Simulation summary

O vacancy near the interface of an Al2O3 and SiO2 bilayer on Si(001), Al2O3 outermost, 1.4 Å deep in a-SiO2 on the lower Si(001) face, interface 4, 2 Si neighbours; HSE06 (remark: one site in one model; a metastable level; includes a wider rearrangement of the stack; this method missed its lab check; includes rebonding); defect level for the vertical transition from charge +2 to +1, measured from the silicon valence band edge: 0.72 eV; Franck-Condon relaxation energy in charge state +1 after the vertical transition from +2: 0.48 eV; mass-weighted displacement ΔQ between charge states +2 and +1: 22.0 amu^½ Å
α-cristobalite SiO2(101) slab bearing 4.9 single silanols (≡Si-OH) per square nanometer of surface, band of the bend of OH bonded to Hf and Si (mixed with the Si-O stretch of OH bonded to Si; bend of OH bonded to Si; 2 modes per cell) at the reacting site before the step Hf-O-H* + Hf(NMe2)4 → Hf-O-Hf(NMe2)3* + HNMe2 (earlier: HfCl4 binds at O-H and loses Cl as HCl, then H2O replaces the grafted group's Cl with OH, releasing HCl (three times)), cell covering 1.6 square nanometres; r2SCAN+rVV10 (remark: not checked against measurements); IIR per cell (E ⊥ surface): 16 km/mol
wurtzite AlN (space group P63mc), Ni on Al's site, charge -2, spin 1/2, about Cs symmetry, nucleus: Al with 4 N at 1.82 to 1.91 Å, 3.17 Å from the atom with the most spin; DD-PBE0 on HSE06 geometries (remark: the isotropic part lacks core polarization); isotropic hyperfine parameter a for ²⁷Al: 2.19 MHz; b(²⁷Al) = (A∥ − A_iso)/2: 0.59 MHz
monoclinic zirconium oxide (space group P2_1/c), Al(Zr)–Ga(Zr) center, charge -1, spin 1/2, about C1 symmetry, nucleus: Zr with 7 O at 2.05 to 2.28 Å, 3.44 Å from the atom with the most spin; DD-PBE0 on HSE06 geometries (remark: this charge is never the stable one; the isotropic part lacks core polarization); anisotropic component (A∥ − A_iso)/2 of the ⁹¹Zr hyperfine tensor: -0.27 MHz
C2H6 adsorbed on amorphous Al2O3 with 7.2 F per nm², coverage 0.90 per nm², intact; RPBE-D3//r2SCAN+rVV10 (remark: not checked against measurements; one small patch, and a learned potential made the glass; the surface is metastable, as it has a lower form); adsorption energy E_ads (negative = exothermic): -0.32 eV
V_As–Cl pair near the Al2O3/In0.5Ga0.5As(001) heterointerface, cation-terminated substrate, 2.0 Å into In0.5Ga0.5As from interface 1 (cation-terminated top (001) face of In0.5Ga0.5As, in contact with Al2O3); HSE06 (remark: one site in one model; this method missed its lab check); isotropic HFCC (115In) of the atom with the largest spin population, charge state +1: 8023.9 MHz
the reaction Rh(cod)(Cp)* → Rh(Cp)* + cod* on Rh(211) precovered with 7.3 CO per nm², 1.78 nm² cell, cod: 1,5-cyclooctadiene; rev-vdW-DF2 (remark: this method missed its lab check on clean surfaces' barriers; an adsorbate's ring lies on the surface, and has nearly left its metal; the barrier may be far too high, as the path may not begin at the reactant's lowest pose; DFT didn't follow the whole path); ETS − EIS, with the adsorbed reactant as initial state: 1.12 eV
reaction Ni(iPr-amd)* + H* → Ni* + HiPr-amd* on Al-terminated NiAl(100), HiPr-amd: N,N'-diisopropylacetamidine, iPr-amd: N,N'-diisopropylacetamidinate; RPBE//rev-vdW-DF2 (remark: this method puts whole depositions too far uphill); ΔE_rxn (species adsorbed separately): -0.04 eV
bare molybdenum (110) substrate, band of the rock of CH3 bonded to Mo and Si (mixed with the rock of CH3 bonded to Si; the highest in wavenumber of 3 such; one mode per cell) at the reacting site after the step SiHMe3 → SiMe3* + H*, cell covering 1.1 square nanometres; PBEsol (remark: such values missed their lab check in r2SCAN+rVV10; the product may have lower forms); vibrational frequency in the harmonic approximation: 826 cm⁻¹
amorphous multicomponent oxide with In, Ga and Zn cations in a mole ratio of 1:2:1, Ga atom (bonded to 4 O; 3.70 Å from the defect) at an O vacancy (charge 0; the missing O was bonded to 1 In and 3 Ga; nearest metals Ga at 1.4 Å, In at 2.0 Å, Ga at 2.3 Å, Ga at 2.6 Å and Ga at 3.5 Å); LAK on r2SCAN geometries (remark: such values missed their lab check; a learned potential made the glass); ⁷¹Ga quadrupole coupling constant (C_Q): 9.5 MHz
thermal atomic layer deposition of W on W(110) using WCl5, NH3 and H2, pulsed in that order, doses: 10 Pa for 2 s then 100 Pa for 10 s then 100 Pa for 10 s, with 5 s purges; a mean-field microkinetic model on optB88-vdW//rev-vdW-DF2 (worse than guessing on published processes) (remark: this model missed its lab check; depends on steps whose barriers are unknown; saturation is unsure, as dense layers rebuild the surface); lower limit of the ALD temperature window (scanned from 50 to 400 °C): 375 °C; atomic layer deposition window, upper temperature (scanned 50–400 °C): 400 °C
diamond cubic elemental silicon (space group Fd-3m), Au(Si)–Na(i) center, charge -1, spin 1/2, about C1 symmetry, nucleus: Si with 4 Si at 2.35 to 2.36 Å, 3.83 Å from the atom with the most spin; HSE06 (remark: the isotropic part lacks core polarization); ²⁹Si HFC Axx (principal value of smallest magnitude): -18.2 MHz; ²⁹Si hyperfine parameter A2 (principal values ordered by magnitude): -18.8 MHz; largest-magnitude principal component of A(²⁹Si): -29.1 MHz